formula, case, method, remark, result
gas-phase dissociative electron attachment e⁻ + IrCp(NMe3) → Ir(NMe3) + Cp⁻, -, r2SCAN-D4//ωB97X-D3(BJ), not checked against measurements, thermodynamic energy threshold E_thr at 0 K 1.79 eV
"InGaZnO4 (amorphous, low density, 4.75 g/cm³)", "In atom (bonded to 5 O; 3.61 Å from the defect) at an O vacancy (charge 0; the missing O was bonded to 2 Ga and 1 Zn; nearest metals Ga at 2.1 Å, Ga at 2.4 Å, Zn at 2.6 Å, In at 3.6 Å and In at 3.6 Å)", r2SCAN, "such values missed their lab check, which had only other elements; a learned potential made the glass", C_Q(¹¹⁵In) 277 MHz; EFG asymmetry parameter η 0.67
isolated slab with 8 metal-atom layers built from bulk ferroelectric Pca21 HfO2 in the (011) orientation, "polar axis along c, 1×2 cell, OH⁻ added to the positive face and H⁺ to the negative face, 3 of each per 74 Å² cell", one-shot HSE06 on r2SCAN+rVV10 orbitals and geometries, not checked against measurements; it may have no barrier to the lower form; sensitive to the arrangement of H; only metastable; the k-mesh can miss a band edge, ionization potential (IP) on the positive-polarization side 8.06 eV; ionization potential (IP) of the negative polar face 5.83 eV; χ (P⁺ surface) 3.68 eV; EA (negative polar face) 1.45 eV; calculated band-gap energy (counting any surface states) 4.38 eV
SiO2/4H-SiC (polar faces), "Si on C's site (charge 0; 1.1 Å into the 4H-SiC from the interface at the Si face (0001) of 4H-SiC; nearest its centre are Si at 0.0 Å, Si at 2.2 Å and Si at 2.2 Å) in a stack", PBEsol on HSE06 geometries, atoms' shifts narrowly missed their lab check; one small model of the interface, "initial-state C 1s core-electron binding energy shift (ΔCEBE) induced by the defect on one atom lying 3.2 Å from its centre, the 3rd of 3 classes at that radius from highest to lowest value -0.12 eV; change in C 1s binding energy on introducing the defect (initial-state model, single-atom value, 2nd highest among 3 kinds of site 3.2 Å from the defect centre) -0.05 eV; defect-induced C 1s XPS binding energy shift in the initial-state approximation for the one atom of the highest-valued of 3 types located 3.2 Å from the center of the defect 0.02 eV; defect-induced C 1s BE shift without final-state effects (one atom 3.3 Å from the defect center, lower signed value of the 2 site types there) -0.12 eV; mean initial-state C 1s core-electron binding energy shift (ΔCEBE) induced by the defect on 3 atoms lying 3.3 Å from its centre, the higher in value of 2 classes at that radius 0.01 eV; defect-induced O 1s BE shift in the initial-state approximation (one atom, 3.3 Å from the defect center) -0.10 eV"
reaction Ru(C6H6)(chd)* + O* → Ru(cyclo[CH2CHCHCHCHCH])(C6H6)* + OH* on Ru(0001), "chd: 1,3-cyclohexadiene", optB88-vdW//rev-vdW-DF2, the same calculation in rev-vdW-DF2 missed its lab check, E_act vs. separately adsorbed reactants 1.93 eV
"aqueous cleavage of the Si-H bond of Si(OH)-H on an edge of a ten-atom cage cut from silicon and capped with H, as on a (100) face (a cluster model of silicon) by OH⁻", "3 extra explicit H2O, [etchant] = 1 M, associative pathway", ωB97M-V/SMD//B3LYP-D4, this method missed its lab check, "ΔG of the reactant complex vs. separated reactants (25 °C) -20.0 kJ mol⁻¹; free energy of the Si–O bond-forming transition state TS1 relative to the isolated reactants at 25 °C 45.1 kJ mol⁻¹; Gibbs energy of the addition intermediate at 25 °C measured from the isolated reactants 0.7 kJ mol⁻¹; G_rel of TS2 (Si-H scission, 2 H transfers, T = 25 °C, isolated reactants as zero) 40.1 kJ mol⁻¹; G(product complex) − G(separated reactants) at 25 °C -87.9 kJ mol⁻¹"
the reaction SiH3SiH2* → SiH3* + SiH2* on Mo(110), -, optB88-vdW//rev-vdW-DF2, the same calculation in rev-vdW-DF2 missed its lab check; the saddle is mainly another motion than the bond's breaking; further bonds break past the saddle, activation barrier relative to the adsorbed reactant 0.30 eV
clean (110)-oriented NiAl surface, "N atom (bonded to 2 C, and to Al of the surface) of intact adsorbed pyridine, θ = 1.08 nm⁻²", r2SCAN on r2SCAN+rVV10 geometries, -, "net Bader charge of the nitrogen atom in the ground state -1.48 e; QTAIM charge of N in the presence of the core hole, including the hole's charge -1.34 e; change in adsorbate Bader electron population from the ground state to the core-hole state (overestimates electron transfer) 0.88"
"silicon (100) surface, initially bare with p(2×2) buckled dimers, with 1.7 × 10¹⁴ H atoms/cm² adsorbed", "removal of one surface atom as SiH2(g), A = 1.18 nm² per surface cell", RPBE//r2SCAN+rVV10, not checked against measurements; an upper bound, "minimum removal energy over the sites sampled, any ligands coming from the surface 5.51 eV"
gaseous AsO2F, name: fluorodioxoarsenic, r2SCAN-D4//ωB97X-D3(BJ), not checked against measurements, IE_v 12.33 eV; adiabatic ionisation energy 12.09 eV; VEA 1.36 eV; adiabatic electron affinity 3.00 eV; anion vertical detachment energy 3.89 eV
one Se atom on free-standing monolayer 1H-WS2 with one S vacancy in the upper face, -, HSE06-D3(BJ) on r2SCAN+rVV10 geometries, barely checked against measurements, "adsorption energy E_ads at the most favourable site (referenced to the free atom, positive means bound) 5.88 eV"
gaseous BrF2⁺, "singlet, cation of: bromine difluoride", ωB97X-D3(BJ), -, Hirshfeld atomic charge of Br 0.92 e; Hirshfeld charge on each F atom 0.04 e
sp²-bonded a-BN, "reaction B-N + NH3 → B-NH2 + H-N of one molecule with one B-N bond, single reaction site picked for a low TS: breaking bond 1.48 Å, first shell of attacked B 3 N, first shell of leaving N 3 B, angles to the bond at leaving atom 102° and 143°", rev-vdW-DF2 on r2SCAN+rVV10 geometries, not checked against measurements; the glass is a bond-switching model, insertion energy of the intact molecule from the gas phase to a site beside the bond in the empty glass -1.38 eV
Ir in place of one Ru atom 1.3 Å below the Al-terminated RuAl(100) surface, -, rev-vdW-DF2, this method missed its lab check on pure metals, E_f(Ir_Ru) with respect to solid Ir and Ru -0.64 eV
a-In-Zn-O (cation ratio In:Zn = 1:1), "In atom (bonded to 5 O; 2.64 Å from the defect) at interstitial H (charge +1; as a hydroxyl; nearest metals In at 2.6 Å, In at 2.6 Å, In at 2.7 Å, In at 2.8 Å and In at 2.8 Å)", r2SCAN, "such values missed their lab check, which had only other elements; a learned potential made the glass; includes a lasting rearrangement of the glass", C_Q(¹¹⁵In) -181 MHz; EFG asymmetry parameter η 0.75
"p(2×2)-O/Ir(111) (0.25 ML, fcc hollow)", "Ga atom (bonded to 3 C, and to O of the surface) of intact adsorbed GaEt3, θ = 0.98 nm⁻²", r2SCAN ΔSCF on r2SCAN+rVV10 geometries, "its lab check passed, but had no case like this; its calibration, in a metal, may not carry over; at best metastable, as a reacted form is lower", "binding energy of the Ga 2p3/2 photoemission line (zero at the Fermi level, calibrated using one measured line) 1115.53 eV"
α-cristobalite SiO2(101) with 4.9 single silanols per nm², "surface O atom (bonded to Si, and to Zr of the adsorbate; 0.3 Å below the adsorbate-free surface's top heavy atom) beside the adsorbed product of the step O-Zr(NMe2)3* + NH3 → O-Zr(NH2)(NMe2)2* + HNMe2 (earlier: Zr(NMe2)4 binds at O-H and loses NMe2 as HNMe2), coverage 0.61 per nm²", r2SCAN on r2SCAN+rVV10 geometries, the product may have lower forms, "net Bader charge of the oxygen atom in the ground state -1.50 e; QTAIM charge of O in the presence of the core hole, including the hole's charge -0.85 e"
an isolated pair of neutral Mg and Hf atoms, "lowest electronic state found, head-on collision, by centre-of-mass energy", scalar-relativistic LDA, "not checked against measurements; lacks spin-orbit coupling, which matters here", closest-approach distance at 1 eV 2.184 angstrom; closest-approach distance at 3 eV 1.976 angstrom; closest-approach distance at 10 eV 1.609 angstrom; closest-approach distance at 30 eV 1.310 angstrom; closest-approach distance at 100 eV 1.010 angstrom
a free-standing (100) film of 8 cation layers cut from tetragonal (P42/nmc) ZrO2, "indexed on a 3.6 × 3.6 × 5.2 Å cell, with 1 × (O added as a peroxide) on each face per 37 Å² cell", r2SCAN on r2SCAN+rVV10 geometries, "not checked against measurements; it may have no barrier to the lower form; rough, as the bare film leaves this phase; only metastable", chemisorption energy per O from O2 as a peroxo species on the bare film (negative when favoured) 0.777 eV
Si–Ge bond cleavage in Si(GeH3)3-GeH3 (a cluster model of SiGe) by F⁻ in aqueous solution, "3 extra explicit H2O, [etchant] = 1 M, associative pathway", r2SCAN-D4/SMD//B3LYP-D4, this method missed its lab check; ωB97M-V's barriers for Ge and SiGe are far above those from measured etch rates, "effective activation Gibbs energy at 25 °C (maximum rise above the lowest preceding minimum, reactants included) 102.4 kJ mol⁻¹; log10 k (Eyring, per bond, k in s⁻¹, 25 °C, 1 M etchant) -5.2"
*SiH2N(C(CH3)(NCH3))(CH3) → *SiHN(C(CH3)(NCH3))(CH3) + *H on CoSi(100) (Co/Si-term.), -, harmonic transition-state theory on RPBE//rev-vdW-DF2, -, "log10(k1/s⁻¹), forward step, T = 200 °C 8.8; log10(k1/s⁻¹), forward step, T = 300 °C 9.5; log10(k1/s⁻¹), forward step, T = 400 °C 10.0; base-10 logarithm of the per-site reverse rate constant in s⁻¹ at 300 °C and unit coverages 12.1"
cluster of 4 Fe atoms on a WSe2 monolayer, "minimum-energy configuration found, non-reacted with the surface", rev-vdW-DF2, the same calculation in r2SCAN+rVV10 missed its lab check, per-atom dissociation energy of the supported cluster into isolated adatoms 1.16 eV; E_detach (one atom to an isolated adatom) 2.03 eV; formation energy per atom relative to the bulk metal 2.33 eV; binding energy per atom relative to free atoms (positive = bound) 2.70 eV
a single Ru adatom at a B step (with a triangular microfacet) of Co(0001), -, transition-state theory on r2SCAN+rVV10 with RPBE's prefactor, this method missed its lab check on barriers, rate constant k(25 °C) per path for hops along the step's lower edge 2.1e+06 s⁻¹; rate constant k(100 °C) per path for hops along the step's lower edge 3.4e+07 s⁻¹; rate constant k(250 °C) per path for hops along the step's lower edge 7.8e+08 s⁻¹; rate constant k(400 °C) per path for hops along the step's lower edge 4.4e+09 s⁻¹
a shorted capacitor of wurtzite GaN (0001) between B-ended TiB2(0001) electrodes, "8 cation planes thick, AlB2-type TiB2 strained to fit the film, abrupt single-domain model", PBEsol on r2SCAN+rVV10 geometries, "the same calculation in r2SCAN+rVV10 missed its lab check; the electrode is strained by up to 5.2%; carriers spilled into the film in r2SCAN+rVV10, so barriers and fields reflect a pinned band edge, not the interface; includes any change in the interface's bonding", change in electron Schottky barrier height on polarization reversal (P away from minus toward the electrode) -1.33 eV